First-principles data

* 4H-carborundum, La substitutional on Si, at the 2a Wyckoff position with 4 C nearest neighbours, average distance 1.88 Å: DD-RSH-CAM (remark: this method missed its lab check) maximum stable charge state 2 e, lowest stable net charge -1 e
* α-gallia, C substitutional on Ga: DD-RSH-CAM (remark: this method missed its lab check) maximum stable charge state 1 e, lowest stable net charge 0.00 e
* YAl3N4 in Cm, Mo on Al's site, an ordered alloy, on the 2a site with 4 N neighbours at a mean 1.95 Å: r2SCAN with HSE06 band edges maximum stable charge state 3 e, lowest stable net charge -1 e
* HfO2 in Pca21, Ta on Hf's site: HSE06 (remark: a further charge may be stable; this method missed its lab check) maximum stable charge state 1 e, lowest stable net charge -5 e
* HfZrO4 in P-1, interstitial N, an ordered alloy: r2SCAN with HSE06 band edges (remark: a lower state may be missing; a further charge may be stable) maximum stable charge state 3 e
* α-germanium monoselenide, Hf substitutional on Ge: r2SCAN+rVV10 with HSE06 band edges (remark: a further charge may be stable) maximum stable charge state 2 e, lowest stable net charge 0.00 e
* wurtzite CdSe in P63mc, Cl on Se's site: HSE06 (remark: this method missed its lab check) maximum stable charge state 1 e, lowest stable net charge 0.00 e
* Al7BN8 in Cm, La on B's site, an ordered alloy: r2SCAN with HSE06 band edges (remark: a further charge may be stable) maximum stable charge state 1 e
* α-tellurium(IV) oxide, Nb substitutional on Te: DD-RSH-CAM (remark: this method missed its lab check) maximum stable charge state 1 e, lowest stable net charge -1 e
* zinc-blende InP in F-43m, Cl on P's site: r2SCAN+rVV10 with HSE06 band edges (remark: a further charge may be stable) maximum stable charge state 2 e, lowest stable net charge 0.00 e
* cubic gallium(III) antimonide, Ti substitutional on Ga: HSE06 (remark: this method missed its lab check) maximum stable charge state 0.00 e, lowest stable net charge -1 e
* arsenic(III) selenide in C2/m, Ge substitutional on As, 4i Wyckoff site, 6 Se neighbours, mean distance 2.68 Å: DD-RSH-CAM (remark: a further charge may be stable; this method missed its lab check) maximum stable charge state 1 e, lowest stable net charge -1 e
* monoclinic zirconium oxide, Cu at an interstitial site: r2SCAN with HSE06 band edges (remark: a further charge may be stable; a lower state may be missing) maximum stable charge state 3 e, lowest stable net charge -1 e
* cristobalite-like germanium(IV) selenide in I-42d, Ga substitutional on Ge: HSE06 (remark: not checked against measurements) maximum stable charge state 1 e, lowest stable net charge -1 e
* zincblende GeSi in F-43m, K substitutional on Si: r2SCAN with HSE06 band edges (remark: a further charge may be stable) maximum stable charge state 1 e, lowest stable net charge -1 e
* Al7InN8 in Cm, Ar at an interstitial site, ordered alloy: DD-RSH-CAM (remark: the carriers may be the host's own; a lower state may be missing; this method missed its lab check) maximum stable charge state 2 e, lowest stable net charge 0.00 e
* C_S defect in a free-standing GaS monolayer: dielectric-dependent range-separated hybrid r2SCAN highest stable charge state 1 e, lower end of the range of stable charges -1 e
* 2H-molybdenum(IV) sulfide, Co substitutional on Mo: r2SCAN+rVV10 with HSE06 band edges (remark: a charge may not be stable; this method missed its lab check) maximum stable charge state 1 e
* wurtzite CdS in P63mc, B on Cd's site: r2SCAN+rVV10 with HSE06 band edges (remark: this method missed its lab check) maximum stable charge state 1 e, lowest stable net charge 0.00 e
* B-Ta2O5 in C2/c, F on O's site, on the 8f site with 2 Ta neighbours at a mean 1.92 Å: DD-RSH-CAM (remark: a further charge may be stable; this method missed its lab check) maximum stable charge state 1 e, lowest stable net charge 0.00 e
* sapphire (aluminium oxide), Y substitutional on Al: DD-RSH-CAM (remark: the carriers may be the host's own; a charge may not be stable) maximum stable charge state 2 e
* tetragonal barium titanium oxide in P4mm, Al substitutional on Ba: r2SCAN with HSE06 band edges (remark: the perfect host is probably unstable at 0 K; a further charge may be stable; this method missed its lab check) maximum stable charge state 1 e, lowest stable net charge 0.00 e
* α-SnO in P4/nmm, interstitial Co: r2SCAN+rVV10 with HSE06 band edges (remark: a lower state may be missing; a further charge may be stable; this method missed its lab check) maximum stable charge state 1 e, lowest stable net charge 0.00 e
* c-indium sesquioxide, Ru at an interstitial site: HSE06 (remark: a lower state may be missing; a further charge may be stable; a charge may not be stable; the carriers may be the host's own; this method missed its lab check) maximum stable charge state 5 e
* ScAl7N8 in Cm, Sn on Al's site, an ordered alloy, on the 2a site with 4 N neighbours at a mean 1.91 Å: DD-RSH-CAM (remark: a further charge may be stable; this method missed its lab check) maximum stable charge state 1 e
* 1T-HfS2 in P-3m1, Cl on S's site: r2SCAN+rVV10 with HSE06 band edges (remark: a further charge may be stable; this method missed its lab check) maximum stable charge state 1 e, lowest stable net charge 0.00 e
* diamond-cubic germanium in Fd-3m, substitutional Bi dopant: DD-RSH-CAM (remark: this method missed its lab check) maximum stable charge state 1 e, lowest stable net charge 0.00 e
* cubic aluminium phosphide, Mo at an interstitial site: DD-RSH-CAM (remark: a lower state may be missing; a charge may not be stable; this method missed its lab check) maximum stable charge state 3 e
* ferroelectric LN in R3c, Ru substitutional on Li: r2SCAN with HSE06 band edges (remark: the carriers may be the host's own; a charge may not be stable; a further charge may be stable) maximum stable charge state 7 e
* cubic Y2O3 in Ia-3, vanadium (V, which isn't a vacancy) on Y's site, on the 24d site with 6 O neighbours at a mean 2.28 Å: HSE06 (remark: a charge may not be stable; a further charge may be stable; this method missed its lab check) maximum stable charge state 2 e
* As on Se's site in free-standing monolayer InSe: dielectric-dependent range-separated hybrid r2SCAN highest stable charge state 1 e, lower end of the range of stable charges -1 e
* anatase TiO2 in I41/amd, Bi on Ti's site: HSE06 (remark: this method missed its lab check) maximum stable charge state 1 e, lowest stable net charge -1 e